First-principles data

Within RPBE on rescaled rev-vdW-DF2 geometries, one tungsten atom incorporated on the aluminum sublattice of IrAl at 2.2 Å below the Al/Ir-terminated (110) face (remark: the same calculation in rev-vdW-DF2 missed its lab check on pure metals) is found to have a substitution energy (W taken from solid W, Al returned to solid Al) of 2.21 eV and a segregation energy (from the like site 4.4 Å deep, negative if this site is favored) of -0.93 eV.
Sr-site-substituted SrTiO3 in the perovskite structure (4 Ca per 8 f.u.) (one quasi-random cell, (001) film at -3% biaxial strain, space group P42mc, pseudocubic axes a ≤ b) was studied in LDA (remark: not checked against measurements; the perovskite cell's tilts and polarity may come from its cation order; for one orientation of the dopants; the cell is polar, so this may be a frozen ferroelectric's response; omits the quantum motion that keeps real SrTiO3 non-polar; includes local shifts around the defects), where its ionic polarization from formal charges equals 43.4 μC/cm².
CF4 adsorbed on dried amorphous SiO2, with strained, exposed Si and 1.4 free OH per nm² (coverage 0.69 per nm², intact) was studied in r2SCAN+rVV10 (remark: one small patch, and a learned potential made the glass; the surface is metastable, as it has a lower form), where its deformation energy of the surface equals 0.00 eV, its deformation energy of the adsorbate equals 0.00 eV, its interaction energy of the deformed adsorbate and surface equals -0.34 eV, its nonlocal dispersion term of the adsorption energy equals -0.22 eV, its zero-point energy change on adsorption equals 0.02 eV and its highest harmonic wavenumber of the adsorbate equals 1233 cm-1.
Sulfur on the silicon site in FeSi-type ruthenium monosilicide in #198 was studied in HSE06, where its distance from the S atom to its nearest neighbour, Ru (charge +2) equals 2.28 Å, its displacement of the S atom from the lattice site (charge +2) equals 0.09 Å, its distance from the S atom to its nearest neighbour, Ru (charge +1) equals 2.28 Å and its displacement of the S atom from the lattice site (charge +1) equals 0.10 Å.
Within binary-encounter-Bethe (BEB) theory on Hartree-Fock orbitals with an ωB97M-V threshold, gaseous RhOF (name: fluorooxorhodium) (remark: not checked against measurements; Hartree-Fock's electronic state may differ from DFT's) is found to have an electron-impact ionization rate coefficient (Maxwellian electrons, kT = 2 eV) of 8.1e-17 m³/s, an electron-impact ionization rate coefficient (Maxwellian electrons, kT = 3 eV) of 8.2e-16 m³/s, an electron-impact ionization rate coefficient (Maxwellian electrons, kT = 5 eV) of 6.4e-15 m³/s and an electron-impact ionization rate coefficient (Maxwellian electrons, kT = 10 eV) of 3.9e-14 m³/s.
Within ωB97M-V/C-PCM//B3LYP-D4, aqueous-phase OH⁻ attack cleaving the Ta–N linkage of the TaO(OH)2-NHTaO(OH)2 cluster representing an oxidized tantalum nitride surface (with 3 extra water molecules treated explicitly, 1 mol L⁻¹ etchant, via hydrolysis) (remark: this method missed its lab check; the metal has fewer neighbors than in many solids, so may react far more easily than its film; the metal may hold too few waters; ωB97M-V's barriers on metals are below measured ones; forms with a further bridge, which can be much lower, were left out) is found to have a Gibbs energy barrier at 25 °C (largest rise from the reactants or any minimum reached first) of 26.5 kJ/mol and a log10 of the Eyring rate per bond in s⁻¹ (25 °C, 1 mol/L of etchant) of 8.2.
Within r2SCAN molecular dynamics, one impact of a neutral 5 eV H atom on bare W(110) (incident along the normal, aimed at a point 0.1 Å from the highest W atom, on a line that passes 0.10 Å from W at the top and 1.48 Å from W 2.1 Å below the top, slab at 0 K, depths below the host's highest atom, negative above it) (remark: one trajectory, not a mean; leaves out the loss to the electrons, which may be larger) is found to have a kinetic energy of the projectile (at 0.3 fs) of 5.41 eV, a kinetic energy of the projectile (at 2.2 fs) of 6.64 eV, a kinetic energy of the projectile (at 3.9 fs) of 7.10 eV, a kinetic energy of the projectile (at 5.9 fs) of 0.04 eV, a kinetic energy of the projectile (at 6.8 fs) of 3.63 eV and a kinetic energy of the projectile (at 8.7 fs) of 7.13 eV.
Sodium on the aluminum site in YAG (yttrium aluminum garnet) (site 16a, first shell 6 × O at 1.92 Å on average, in the dopant's best-case growth limit, with Na at -2.21 eV and Al at -6.85 eV versus their elemental reference phases) was studied in r2SCAN with HSE06 band edges (remark: a lower state may be missing; not checked against measurements), where its formation energy with Fermi level at valence band top (charge -2) equals 7.62 eV and its formation energy with Fermi level in mid gap equals 1.37 eV.